Computed values

[rev-vdW-DF2] inward N diffusion at the tetragonal MoSi2(110) surface with Mo/Si termination, N_ads → N_sub for the weakest-bound of 3 adatoms per cell (5.6 atoms nm⁻²), minimum-energy sites, subsurface site taken within the first 2.15 Å, coadsorbates staying on the surface (remark: not checked against measurements; the saddle leads to a state with another adatom moved; not the effective barrier, as the route passes a lower minimum that would trap the atom): energy of the saddle point relative to the starting site, without zero-point energy = 1.03 eV
[rev-vdW-DF2] outward F diffusion at CoSi2(110) (Co/Si termination), F coverage 4.9 atoms/nm² (4 per cell), most weakly bound atom moving from its most stable subsurface site (depth ≤ 2.15 Å) to its most stable surface site, the rest staying adsorbed (remark: not checked against measurements; metastable, as a structure with a displaced host atom lies over 1 eV lower; not the effective barrier, as the route passes a lower minimum that would trap the atom): energy of the saddle point relative to the starting site, without zero-point energy = 0.47 eV
[r2SCAN+rVV10 on rescaled rev-vdW-DF2 geometries] O diffusion toward the bulk at the Pd(100) surface, O areal density 1.6 nm⁻², from the energetically preferred site in the top 2.15 Å to that 2.15–4.3 Å below the surface (remark: not checked against measurements; not the effective barrier, as the route passes a lower minimum that would trap the atom): energy of the saddle point relative to the starting site, without zero-point energy = 1.38 eV
[r2SCAN+rVV10 on rescaled rev-vdW-DF2 geometries] inward hopping of H atoms at the NiSi(010) surface with Ni/Si termination, cell axes with b < a < c, weakest-bound atom of 10.4 H/nm² adsorbed (6 per cell), the other adatoms kept on the surface, from the most stable site within the top 2.15 Å to the most stable site 2.15–4.3 Å below the surface (remark: not checked against measurements; not the effective barrier, as the route passes a lower minimum that would trap the atom): energy of the saddle point relative to the starting site, without zero-point energy = 0.31 eV
[r2SCAN+rVV10 on rescaled rev-vdW-DF2 geometries] diffusion of subsurface Cl toward the Sc-terminated ScSi(010) surface, axes c < a < b, 1.7 Cl atoms/nm², from its most stable site 2.15 to 4.3 Å deep to that on the surface (remark: not checked against measurements; metastable, as a structure with a displaced host atom lies over 1 eV lower; the saddle leads to a state with a displaced host atom; not the effective barrier, as the route passes a lower minimum that would trap the atom): energy of the saddle point relative to the starting site, without zero-point energy = 1.67 eV
[RPBE on rescaled rev-vdW-DF2 geometries] H diffusion toward the bulk at the Ir(111) surface, weakest-bound of 6 H adatoms per supercell (10.3 atoms/nm²), from its preferred subsurface site in the top 2.15 Å to its preferred site 2.15 to 4.3 Å below the surface, others still adsorbed (remark: not checked against measurements; metastable, as a structure with another adatom moved lies lower; not the effective barrier, as the route passes a lower minimum that would trap the atom): energy of the saddle point relative to the starting site, without zero-point energy = 0.29 eV
[BEEF-vdW on rescaled rev-vdW-DF2 geometries] subsurface S migration toward the (10-10) surface of Ru, sulfur at 1.4 atoms/nm², subsurface-to-surface, from the lowest-energy site 2.15–4.3 Å deep to the lowest-energy surface site (remark: not checked against measurements; metastable, as a structure with a displaced host atom lies lower; the saddle leads to a state with a displaced host atom; not the effective barrier, as the route passes a lower minimum that would trap the atom): energy of the saddle point relative to the starting site, without zero-point energy = 0.10 eV
[RPBE on rescaled rev-vdW-DF2 geometries] inward transport of atomic chlorine at the IrSi (011) facet terminated by silicon, axis convention b < a < c, θ(Cl) = 1.3 nm⁻², hop from the preferred site 0–2.15 Å deep to the preferred site 2.15–4.3 Å deep (remark: not checked against measurements; a host atom moved far off its site; metastable, as a structure with a displaced host atom lies over 1 eV lower; a whole plane shifted sideways, so it may depend on the slab's size; a lower minimum on the outer side makes the barrier from there higher; the saddle leads to a state with a displaced host atom; not the effective barrier, as the route passes a lower minimum that would trap the atom): energy of the saddle point relative to the starting site, without zero-point energy = 0.62 eV